DD-r²SCAN gives Ga-site Cd adjacent to Ga-site Mg (CdGa–MgGa) in GaN (gallium nitride) (total spin moment of 1 μB in the -1 charge state and 0 μB in the -2 charge state) (remark: the pair isn't bound at some charges; such values missed their lab check) an emission bandwidth at 0 K for electron capture by a center of charge -1 of 0.40 eV and a luminescence band width at 0 K for capture of a hole by the defect with charge -2 of 0.34 eV.
optB88-vdW//rev-vdW-DF2 predicts that the reaction SiH3N(CH3)2* → SiH2N(CH3)2* + H* on Co/Si-terminated CoSi(100) precovered with 2.6 acac per nm² (1.56 nm² cell, acac: acetylacetonate) (remark: the same calculation in rev-vdW-DF2 missed its lab check on clean surfaces' barriers; any barrier to entering the layer is left out) has an ETS − E(gas-phase reactant) of -0.32 eV.
G0W0@ωB97X-D3(BJ)//ωB97X-D3(BJ) gives gaseous SbEtCl2 (name: dichloro(ethyl)antimony) (remark: not checked against measurements) a binding energy of occupied level 14 counted down from the HOMO, degenerate levels counted once of 24.6 eV and a binding energy of occupied level 15 counted down from the HOMO, degenerate levels counted once of 25.4 eV.
rev-vdW-DF2 predicts that the reaction Ni(tmeda)(CH3)Cl* → Ni(tmeda)Cl* + CH3* on Al-terminated NiAl(100) (tmeda: tetramethylethylenediamine) (remark: the saddle has no imaginary mode on a rigid slab) has a Ni-C bond length in the transition state (breaking bond) of 3.35 Å, a net Bader charge of the adsorbate at the transition state of -2.30 e and a ZPE difference between transition state and initial state of -0.02 eV.
LAK on r²SCAN geometries gives an O atom (bonded to 1 In and 3 Ga; to 1 In and 2 Ga without the defect; 2.33 Å from the defect) at interstitial H (charge -1; as H on metal; nearest metals Ga at 1.5 Å, Ga at 1.7 Å, Ga at 2.9 Å, In at 3.0 Å and In at 3.3 Å) in amorphous In-Ga oxide (In:Ga = 1:1) (remark: such values missed their lab check; a learned potential made the glass; usually not the lowest form at this charge) a ¹⁷O C_Q of 4.85 MHz.
DFT (r2SCAN) gives a B interstitial (B_i) in inverse spinel zinc orthostannate (P4122) a Bader charge of the B atom in charge state +3 of 2.40 e.
DD-r²SCAN gives Si-site Al adjacent to a H interstitial (Al_Si–H_i) in β-silicon nitride (net magnetization 0 μB (q = 0), 1 μB (q = -1), metastable geometry for q = -1) (remark: one charge is never the lowest (negative U); such values missed their lab check) a vertical optical transition energy for electron ionization at q = -1 of 2.64 eV and a vertical transition energy for radiative hole capture, initial charge state -1 of 4.31 eV.
hybrid DFT (HSE06) gives Si on La's site in hexagonal La2O3 (P-3m1) (net spin 1 μB at charge 0 and 0 μB at charge -1, in a metastable form at charge 0) (remark: one charge is never the lowest (negative U); such barriers missed their lab check, and real ones can be far lower) a classical electron-capture energy barrier from the crossing of the configuration-coordinate curves, initial charge 0 of 0.02 eV and a Marcus barrier for electron capture in charge state 0 of 0.02 eV.